## monoclinic ZrO2 (space group P2_1/c, No. 14), O self-interstitial, charge -1, spin 1/2, about C1 symmetry, nucleus: Zr with 8 O at 2.07 to 2.36 Å, 2.21 Å from the atom with the most spin
DD-PBE0 on HSE06 geometries results
remark: this charge is never the stable one; the isotropic part lacks core polarization
axial ⁹¹Zr hyperfine coupling b (A∥ = a + 2b): 0.45 MHz

## HfZrO4 (space group Pc), vacancy of Hf, polar orthorhombic phase, Hf and Zr in alternate (001) planes, charge -3, spin 1/2, about C1 symmetry, nucleus: Zr with 7 O at 2.00 to 2.31 Å, 2.14 Å from the atom with the most spin
PBEsol on HSE06 geometries results
remark: this charge is never the stable one; the isotropic part lacks core polarization
axial ⁹¹Zr hyperfine coupling b (A∥ = a + 2b): -0.82 MHz